Calculated properties

Within r2SCAN+D3(BJ), ordered In0.5Ga0.5S0.5Se0.5 (space group R3m) is found to have a V/N of 25.3 A^3/atom. Co4Ni3Pt intermetallic (space group P2/m) was studied in SevenNet-l3i5 (machine-learned potential), where its V/N equals 11.5 A^3/atom. Ge2Si (space group P-62m) was studied in MS-B86bl, where its V/N equals 17.7 A^3/atom. Within r2SCAN+D3(BJ), NpO2F2 (space group R-3m) is found to have a V/N of 15.5 A^3/atom.